DFT results

1. AlTi6SiC4 (P-6m2), +3% biaxial strain in (0001), no Poisson relaxation: DFT (PBEsol) mean distance to the nearest neighbour 2.239 Å, shortest distance from Si to its first shell of neighbours 2.727 Å, longest distance from Si to its first shell of neighbours 2.727 Å
2. NiCoGeSi (Pmc2_1), under uniaxial strain of -4.5% in the [100] direction, other dimensions fixed: DFT (PBEsol) mean distance to the nearest neighbour 2.259 Å, shortest distance from Co to its first shell of neighbours 2.268 Å, longest distance from Co to its first shell of neighbours 2.348 Å
3. tetragonal rutile tin(IV) oxide, +3.38% [100]/[001] shear strain: DFT (PBEsol) mean distance to the nearest neighbour 2.060 Å, shortest distance from Sn to its first shell of neighbours 2.060 Å, longest distance from Sn to its first shell of neighbours 2.087 Å
4. ZnMnS2 (Cm), +2% biaxial strain in (010), no Poisson relaxation: DFT (PBEsol) mean distance to the nearest neighbour 2.338 Å, shortest distance from Zn to its first shell of neighbours 2.346 Å, longest distance from Zn to its first shell of neighbours 2.364 Å